Simulation summary

| compound | case | theory | mean anion–cation relative displacement [angstrom] | path-averaged dynamical charge of the anion [e] |
|---|---|---|---|---|
| polar Pca2₁ ZrO2 with cation-site fractions of 3.12% Ga and 3.12% V | fully relaxed, one Zr30GaVO64 SQS, uniform shift-across (SA) switching path through Pbcm, O passing through the cation planes | r2SCAN+rVV10 | 0.773 | -2.03 |
| polar orthorhombic (Pca21) ZrO2 with uncompensated vacancies on 3.12% of the O sites | (001) film at 0% biaxial strain, Zr32O62 cell, uniform polarization reversal with oxygen crossing the cation planes, through Pbcm | r2SCAN+rVV10 | 0.692 | -2.02 |
| polar orthorhombic (Pca21) HfO2 with Sn on 6.25% of the cation sites | (001) film at -2% biaxial strain, one quasi-random Hf30Sn2O64 cell, uniform polarization reversal with oxygen crossing the cation planes, through Pbcm | r2SCAN+rVV10 | 0.684 | -1.99 |
| wurtzite GaN with Be on 8.33% of the cation sites and Hf on 8.33% of the cation sites | stress-free, one quasi-random Ga40Be4Hf4N48 cell, uniform polarization reversal through the layered hexagonal structure | r2SCAN+rVV10 | 1.238 | -2.97 |